DFT results

## β-Si3N4 [P6_3/m], point defect Au(Si), charge +1, spin 1, about C1 symmetry, nucleus: Si with 4 N at 1.70 to 1.77 Å, 1.77 Å from the atom with the most spin
r2SCAN on HSE06 geometries results
remark: the isotropic part lacks core polarization
²⁹Si isotropic hf coupling (Axx + Ayy + Azz)/3: 8.06 MHz
²⁹Si dipolar hyperfine coupling T (A∥ = a_iso + 2T): -0.28 MHz

## HfO2 on InGaZnO4 (both amorphous), O atom (bonded to 3 In at 2.08 to 2.29 Å; 2.6 Å from the defect's centre; 4.2 Å into the amorphous InGaZnO4 from the interface) at an O vacancy (charge 0; 5.2 Å into the amorphous InGaZnO4 from the interface) in a stack
HSE06 ΔSCF results
remark: atoms' shifts narrowly missed their lab check; one small model of the interface
EB − ⟨EB⟩ for O 1s (average taken inside the amorphous InGaZnO4 without the defect): -0.73 eV